formula; symmetry; case; method; r2SCAN logarithmically averaged phonon energy ħω_log, with the spin-orbit coupling correction if any [meV]; clean-limit λL (r2SCAN, SOC-corrected where applicable) [nm]; r2SCAN superconducting coherence length in the clean limit, including any spin-orbit correction [nm]; superconducting gap variation across the Fermi surface (r2SCAN, SOC-corrected where applicable) [%]; λ⟨ω²⟩ (r2SCAN, with any SOC correction) [meV²]
Li2Nb3O6; P63/mcm; spin-orbit: if heavy; r2SCAN meta-GGA; 24.0; 110; 31; 34; 718